tetragonal NbIr(101)/orthorhombic Cu₂SnTe₃(121) junction by r2SCAN+rVV10 → work of separation 2.36 J/m², shortest distance across 2.59 Å, contact potential -0.48 eV
tetragonal BaO₂(001)/rhombohedral Bi₂Te₃(0001) junction by r2SCAN+rVV10 → work of separation 0.33 J/m², shortest distance across 3.40 Å, interface dipole -0.19 eV